Simulation summary

Compound  System  Method  Remark  Result
non-crystalline Ga$_2$O$_3$  72 Ga atoms, pristine, quenched model 8  r2SCAN  not checked against measurements; a learned potential made the glass  initial-state contribution to the gallium 1s binding-energy shift, averaged over the 38 atoms bonded to 4 O and referenced to the average of all gallium atoms 0.07 eV; initial-state contribution to the gallium 1s binding-energy shift, averaged over the 28 atoms bonded to 5 O and referenced to the average of all gallium atoms -0.05 eV; initial-state contribution to the gallium 1s binding-energy shift, averaged over the 6 atoms bonded to 6 O and referenced to the average of all gallium atoms -0.22 eV
amorphous indium gallium zinc oxide with an atomic ratio of In:Ga:Zn = 5:1:6  6 Ga atoms, pristine, quenched model 5  r2SCAN  not checked against measurements; a learned potential made the glass  initial-state contribution to the gallium 1s binding-energy shift, averaged over the 5 atoms bonded to 4 O and referenced to the average of all gallium atoms 0.07 eV
amorphous In-Ga oxide (In:Ga = 1:2)  48 Ga atoms, defect-free, quenched sample 4  r2SCAN  not checked against measurements; a learned potential made the glass  initial-state contribution to the gallium 1s binding-energy shift, averaged over the 26 atoms bonded to 4 O and referenced to the average of all gallium atoms 0.04 eV; initial-state contribution to the gallium 1s binding-energy shift, averaged over the 19 atoms bonded to 5 O and referenced to the average of all gallium atoms -0.01 eV; initial-state contribution to the gallium 1s binding-energy shift, averaged over the 3 atoms bonded to 6 O and referenced to the average of all gallium atoms -0.29 eV